ordered InTe0.5S2.5 (P1)
functional: r²SCAN+rVV10
C24: 2.0 GPa
C25: -4.9 GPa
C26: -9.7 GPa
C34: -9.4 GPa
C35: -5.6 GPa
C36: -0.1 GPa

YSc4S5 (Immm)
functional: r²SCAN
C11: 176 GPa
C12: 31.4 GPa
C13: 105 GPa
C22: 248 GPa
C23: 31.6 GPa
C33: 178 GPa

RuAg2BaF8 (P2/m)
functional: r²SCAN
C46: -3.9 GPa

GdVO4 (gadolinium orthovanadate) (P4/nbm)
functional: r²SCAN
C11: 209 GPa
C12: 99.3 GPa
C13: 116 GPa
C33: 268 GPa
C44: 72.5 GPa
C66: 54.8 GPa

Pt3Zn2O8 (C2/m)
functional: r²SCAN
remark: elastically unstable
C44: 72.2 GPa
C55: 59.4 GPa
C66: 1.3 GPa
C15: 21.1 GPa
C25: -13.1 GPa
C35: -5.9 GPa

MoBaF5 (C2/c)
functional: r²SCAN+U
C44: 19.3 GPa
C55: 40.4 GPa
C66: 7.5 GPa
C15: 45.7 GPa
C25: -16.2 GPa
C35: -22.1 GPa

InAgCa6 (I4/mmm)
functional: r²SCAN
C11: 43.3 GPa
C12: 12.5 GPa
C13: 19.1 GPa
C33: 30.7 GPa
C44: 20.1 GPa
C66: 14.7 GPa

Sn5O6 (P2_1/c)
functional: r²SCAN+rVV10
C46: -5.9 GPa